| Crystal | Case | Functional | Remark | Result |
|---|---|---|---|---|
| the aqueous cleavage of the Ti-N bond of Ti(NH2)3-NHTi(NH2)3 (a cluster model of a nitrogen-rich nitride of Ti) by HF2⁻ | 3 further explicit waters, etchant at 1 mol/L, a path on which the metal first binds the new group | PBE0-D3(BJ)/SMD//B3LYP-D4 | this method missed its lab check; includes the metal's uptake of water; the metal may hold too few waters; forms with a further bridge, which can be much lower, were left out | Gibbs free energy of association of the separated reactants into the reactant complex at 25 °C -321.1 kJ/mol; free energy of the Ti–F bond-forming transition state TS1 relative to the isolated reactants at 25 °C -300.0 kJ/mol; intermediate free energy referenced to the free reactants (bond not yet broken, entering group other than water bonded to the metal, 25 °C) -338.9 kJ/mol; G_rel(TS2) at 25 °C (Ti–N bond rupture, isolated reactants = 0) -307.1 kJ/mol; ΔG of the product complex vs. separated reactants (25 °C) -363.9 kJ/mol |
| clean copper (100) surface | ordered monolayer of the thiol C12H23F3S (R-SH → RS* + ½ H2, R = 12,12,12-trifluorododecyl), 4.51 molecules per nm², 2 per cell | BEEF-vdW on rev-vdW-DF2 geometries | not checked against measurements | work function of the unfunctionalized surface 4.73 eV |